Simulation summary

crystal	symmetry	case	theory	result
monoclinic S2 Sb1 Sn1 Y4	P2/m, no. 10	-0.8% (010) biaxial strain	r2SCAN	maximum first-shell bond length around sulfur 2.893 angstrom; relative change in the (010) interplanar spacing 0.619 %
orthorhombic Mo1 S3	Pnma, no. 62	-1.2% (001) biaxial strain	r2SCAN+rVV10	maximum first-shell bond length around sulfur 2.545 angstrom; relative change in the (001) interplanar spacing 1.058 %